1. AlMe3 adsorbed on the bare (110) surface of GaP, molecular adsorption, coverage 0.80 nm⁻²: r²SCAN+rVV10 shortest bond from adsorbate Al to surface P 2.44 Å, shortest bond from adsorbate C to surface Ga 2.06 Å, largest change in Al-C bond length on adsorption 0.335 Å
2. surface reaction MoOI4_ads → MoI4_ads + O_ads on tetragonal MoSi2(110) terminated by both Mo and Si atoms: RPBE//rev-vdW-DF2 activation barrier from the adsorbed reactant 0.75 eV, energy of the transition state relative to the gas-phase reactant -3.33 eV
3. amorphous HfO2 with 6.7 OH per nm², reaction Hf(NMe2)4 → HfC8H24N4(H)* (in which the surface's O-H bond parts, with what it took from the surface in brackets; Hf(NMe2)4 = tetrakis(dimethylamido)hafnium) at a full inhibitor layer of hexanethiol (bound by HexSH + OH* → C6H13S* + H2O; 4.2 per nm²), less one molecule per cell,, 1.19 nm² cell, gas at 10 Pa: transition-state theory on optB88-vdW//r²SCAN+rVV10 (remark: not checked against measurements; from a constrained structure, not a true saddle; one patch of a glass that a learned potential made; the product can fall back, so it assumes a further step that takes 1 s; the reference layer relaxed to a lower form; the top may be a constrained point on the way into the layer; with estimated vibrations) log10 of the net rate per site in s⁻¹, ignoring competing reactions (150 °C) -6.7, log10 of the net rate per site in s⁻¹, ignoring competing reactions (250 °C) -9.4, log10 of the net rate per site in s⁻¹, ignoring competing reactions (350 °C) -11.2
4. Ir(cyclo[CCHCHCHCH])(cod) adsorbed on Ir(111), cod: 1,5-cyclooctadiene: rev-vdW-DF2 net Bader charge on the adsorbate 0.16 e, work function change on adsorption (one adsorbate per 1.61 nm²) -1.36 eV, highest harmonic wavenumber of the adsorbate 3102 cm-1
5. vitreous Al3O3N, reaction Al-O + H2O → Al-OH + H-O of one molecule with one Al-O bond, cleavage of one typical 1.72 Å bond between the attacked Al (bonded to 3 O, 1 N) and O (bonded to 3 Al, at 109° and 144° to the cleaved bond): r²SCAN+rVV10 (remark: a learned potential made the glass; other bonds change too; rough, as the saddle's unstable mode wasn't resolved; the attacked bond doesn't fully break; includes a lasting rearrangement of the glass) zero-point correction to the transition-state energy (relative to the free gas and the empty glass) 0.07 eV
6. amorphous-phase InGaZnO4, Zn atom (bonded to 4 O at 1.86 to 2.00 Å), undefected host, quenched structure no. 2: HSE06 on r²SCAN geometries (remark: such values missed their lab check; a learned potential made the glass) quadrupole coupling C_Q of ⁶⁷Zn -23.3 MHz
7. SOCl2 on θ = 0.25 ML O (hcp hollows, 2×2) on Ru(0001), molecular adsorption, coverage 0.99 nm⁻²: r²SCAN+rVV10 (remark: at best metastable, as a reacted form is lower in r2SCAN+rVV10) net Bader charge on the adsorbate -0.12 e, work function change on adsorption -0.17 eV
8. bare Cu(111) surface, reaction Hf(NEtMe)4 → Hf(NEtMe)3* + NEtMe* (Hf(NEtMe)4 = tetrakis(ethylmethylamido)hafnium) at a full inhibitor layer of 3-hexyne (bound by hexyne → C6H9* + ½ H2; 2.7 per nm²), 1.48 nm² surface unit cell: rev-vdW-DF2//r²SCAN+rVV10 (remark: not checked against measurements) reaction energy (from the separated reactants to the adsorbed products) 1.25 eV